First-principles data

With PET-OMat-S (machine-learned potential), we obtain for MoAg (space group Pm$\bar{3}$m) a relative total energy (P21/m phase taken as zero) of 567.9 meV per atom.

Calculations on AuAl (space group R$\bar{3}$m) with PBE+D4 (remark: doubtful: it includes the strain energy of another functional's geometry) yield a relative total energy (P21/m phase taken as zero) of 99.92 meV per atom.

With DFT-LDA, we obtain for alpha-MoO3 (space group Pnma) (remark: doubtful: it includes the strain energy of another functional's geometry) a relative total energy (P21/m phase taken as zero) of -0.13 meV per atom.

Calculations on BaSb$_{2}$ (space group C2/m) with PET-OMat-S (machine-learned potential) yield a relative total energy (P21/m phase taken as zero) of 54.46 meV per atom.

Calculations on AsP$_{2}$ (space group C2/m) with DFT-LDA (remark: doubtful: it includes the strain energy of another functional's geometry) yield a relative total energy (P21/m phase taken as zero) of -75.03 meV per atom.

With TPSS, we obtain for NbW (space group R$\bar{3}$m) (remark: doubtful: it includes the strain energy of another functional's geometry) a relative total energy (P21/m phase taken as zero) of 488.5 meV per atom.

Calculations on 2H-MoTe$_{2}$ (space group P6$_{3}$/mmc) with WC (remark: doubtful: it includes the strain energy of another functional's geometry) yield a relative total energy (P21/m phase taken as zero) of -2.71 meV per atom.